Calculated properties

Calculations on the CaO(100) [Fm-3m]/BaTe(100) [Fm-3m] interface, coincidence cell 2 with r²SCAN+rVV10 with HSE06 band edges yield a valence-band offset (CaO minus BaTe) of -1.19 eV and a conduction-band offset (CaO minus BaTe) of 2.07 eV. With r²SCAN+rVV10 with HSE06 band edges, we obtain for the SrO(100) [Fm-3m]/LiCl(100) [Fm-3m] interface a valence-band offset (SrO minus LiCl) of 0.499 eV and a conduction-band offset (SrO minus LiCl) of -2.62 eV.